formula & system & functional & remark & enthalpy relative to the separated reactants at 298 K [kJ mol⁻¹] \\
\hline
the product complex of the gas-phase abstraction AlH(CH3)2 + O → AlH(CH2)(CH3) + OH & triplet & ωB97M-V//ωB97X-D3(BJ) & not checked against measurements & -226.6 \\
intermediate of the gas-phase ligand exchange WOF4 + Al(N(CH3)2)3 → WO(N(CH3)2)F3 + Al(N(CH3)2)2F & spin singlet, original and newly formed bonds coexisting & PBE0-D3(BJ)//ωB97X-D3(BJ) & not checked against measurements & -173.8 \\
the reactant complex of the gas-phase ligand exchange YCl3 + SiH3N(CH3)2 → Y(N(CH3)2)Cl2 + SiH3Cl & singlet & PBE0-D3(BJ)//ωB97X-D3(BJ) & not checked against measurements & -139.6 \\
reactant complex of the gas-phase protolysis Sc(Me-amd)3 + N2H4 → Sc(Me-amd)2(NH2NH) + HMe-amd & singlet; HMe-amd: N,N'-dimethylacetamidine, Me-amd: N,N'-dimethylacetamidinate & ωB97M-V//ωB97X-D3(BJ) & not checked against measurements & -61.0 \\
product complex of the gas-phase ligand exchange Mo(N(CH3)2)4 + AlH3 → MoH(N(CH3)2)3 + AlH2(N(CH3)2) & in the singlet electronic state & PBE0-D3(BJ)//ωB97X-D3(BJ) & not checked against measurements & -136.0 \\
reactant complex of the gas-phase protolysis WO₂Cl₂ + CH₃CH(CH₃)OH → WO₂(CH₃CH(CH₃)O)Cl + HCl & in the singlet electronic state & ωB97M-V//ωB97X-D3(BJ) & not checked against measurements & -60.3 \\
intermediate of the gas-phase ligand exchange Ta((CH3)3CN)(N(CH3)2)3 + AlH(CH3)2 → TaH((CH3)3CN)(N(CH3)2)2 + Al(N(CH3)2)(CH3)2 & spin singlet, original and newly formed bonds coexisting & PW6B95-D3(BJ)//ωB97X-D3(BJ) & not checked against measurements & -152.9 \\
SnCl₄·CH₃CH(CH₃)OH adduct preceding gas-phase protolysis to Sn(CH₃CH(CH₃)O)Cl₃ and HCl & in the singlet electronic state & r²SCAN-D4//ωB97X-D3(BJ) & not checked against measurements & -45.4 \\
reaction intermediate of IrF₆ + Ga(CH₃)₃ → Ir(CH₃)F₅ + Ga(CH₃)₂F (ligand exchange, gas phase) & S = 3/2, reacting bonds limited to Ir-F (old) and Ga-F (new) & ωB97M-V//ωB97X-D3(BJ) & not checked against measurements; strong spin-orbit coupling is left out & -198.0 \\
pre-reactive complex in the gas-phase insertion reaction of MoBr₄ with SiF₂ to give Mo(SiBrF₂)Br₃ & spin triplet & r²SCAN-D4//ωB97X-D3(BJ) & not checked against measurements & -24.0 \\
reactant complex of the gas-phase oxidative addition Rh(EtCp) + PH3 → RhH(EtCp)(PH2) & spin triplet & ωB97M-V//ωB97X-D3(BJ) & not checked against measurements & -141.6 \\
reaction intermediate of CoCl₂ + SiH₂Cl₂ → CoHCl + SiHCl₃ (ligand exchange, gas phase) & quartet, with both the old and the new bonds, off the path & ωB97M-V//ωB97X-D3(BJ) & not checked against measurements & 41.6 \\
the reactant complex of the gas-phase ligand exchange ScCp2Cl + Al(CH3)3 → Sc(CH3)CpCl + Al(CH3)2Cp & singlet & PW6B95-D3(BJ)//ωB97X-D3(BJ) & not checked against measurements & -120.7 \\
encounter complex in the gas-phase protolytic reaction of ZrCl₂F₂ with HF yielding ZrClF₃ and HCl & in the singlet electronic state & ωB97M-V//ωB97X-D3(BJ) & not checked against measurements & -34.5 \\
post-reaction complex of the gas-phase protolysis AlCl₂F + HF → AlClF₂ + HCl & in the singlet electronic state & PBE0-D3(BJ)//ωB97X-D3(BJ) & not checked against measurements & -64.7 \\
product complex of the gas-phase protolysis Ta((CH3)3CN)(N(CH3)2)3 + (CH3)2NNH2 → Ta(CH3N(CH3)NH)((CH3)3CN)(N(CH3)2)2 + HN(CH3)2 & in the singlet electronic state & PBE0-D3(BJ)//ωB97X-D3(BJ) & not checked against measurements & -67.2 \\
reactant complex of the gas-phase ligand exchange Cu(iPr-amd) + SiH2I2 → CuI + SiH2IN(C(CH3)(NCH(CH3)2))(CH(CH3)2) & singlet; iPr-amd: N,N'-diisopropylacetamidinate & r²SCAN-D4//ωB97X-D3(BJ) & not checked against measurements & -143.2 \\
reactant complex of the gas-phase protolysis WH2Cp2 + CH3CH2OH → WH(CH3CH2O)Cp2 + H2 & in the singlet electronic state & r²SCAN-D4//ωB97X-D3(BJ) & not checked against measurements & -30.0 \\
reactant complex of the gas-phase abstraction Ir(EtCp)(CO)2 + O → Ir(cyclo[C(CHCH3)CHCHCHCH])(CO)2 + OH & spin triplet & ωB97M-V//ωB97X-D3(BJ) & not checked against measurements & -54.5 \\
the reactant complex of the gas-phase insertion CuI + SiF2 → Cu(SiF2I) & singlet & PBE0-D3(BJ)//ωB97X-D3(BJ) & not checked against measurements & -135.7 \\
the reactant complex of the gas-phase abstraction MoF5 + SiCl3 → MoF4 + SiCl3F & triplet & r²SCAN-D4//ωB97X-D3(BJ) & not checked against measurements & -26.4 \\
encounter complex in the gas-phase protolytic reaction of Al(CH₃)ClF with HF yielding AlClF₂ and CH₄ & in the singlet electronic state & PW6B95-D3(BJ)//ωB97X-D3(BJ) & not checked against measurements & -51.4 \\
pre-reaction complex of the gas-phase ligand exchange MoF₅ + SiH₃N(CH₃)₂ → Mo(N(CH₃)₂)F₄ + SiH₃F & in the doublet electronic state & PBE0-D3(BJ)//ωB97X-D3(BJ) & not checked against measurements & -118.8 \\
pre-reactive complex in the gas-phase insertion reaction of CuI with SiCl₂ to give Cu(SiCl₂I) & in the singlet electronic state & r²SCAN-D4//ωB97X-D3(BJ) & not checked against measurements & -178.9 \\
the product complex of the gas-phase protolysis RuCl2(CO)3 + HI → RuClI(CO)3 + HCl & singlet & PW6B95-D3(BJ)//ωB97X-D3(BJ) & not checked against measurements & -96.9 \\
product complex of the gas-phase ligand exchange Ru(Me-amd)2(CO)2 + SiH2I2 → Ru(Me-amd)I(CO)2 + SiH2IN(C(CH3)(NCH3))(CH3) & singlet; Me-amd: N,N'-dimethylacetamidinate & PW6B95-D3(BJ)//ωB97X-D3(BJ) & not checked against measurements & -130.0 \\
entrance-channel complex of the gas-phase MoCl₄ + Cl₂ → MoCl₆ oxidative addition & spin triplet & PBE0-D3(BJ)//ωB97X-D3(BJ) & not checked against measurements & -14.0 \\
gas-phase Ta(CH₃)₃Br₂ + Al(CH₃)₃ ligand-exchange product complex before dissociation into Ta(CH₃)₄Br and Al(CH₃)₂Br & in the singlet electronic state & PBE0-D3(BJ)//ωB97X-D3(BJ) & not checked against measurements & -63.2 \\
precursor complex for gas-phase protolysis, Mo(N(CH₃)₂)4 + HCOOH → Mo(N(CH₃)₂)3(HCOO) + HN(CH₃)₂ & in the singlet electronic state & PBE0-D3(BJ)//ωB97X-D3(BJ) & not checked against measurements & -43.8 \\
intermediate of the gas-phase ligand exchange Si(CH3)3(N(CH3)2) + SiCl(CH3)3 → SiCl(CH3)2(N(CH3)2) + Si(CH3)4 & singlet, whose only reacting bonds are the old Si-C and the new Si-C & PBE0-D3(BJ)//ωB97X-D3(BJ) & not checked against measurements & 169.0 \\
NbBr₅·(CH₃)₂NNH₂ adduct preceding gas-phase protolysis to Nb(CH₃N(CH₃)NH)Br₄ and HBr & in the singlet electronic state & PW6B95-D3(BJ)//ωB97X-D3(BJ) & not checked against measurements & -102.2 \\
the reactant complex of the gas-phase protolysis Hf(CH3O)Cl3 + CH3OH → Hf(CH3O)2Cl2 + HCl & singlet & PW6B95-D3(BJ)//ωB97X-D3(BJ) & not checked against measurements & -77.1 \\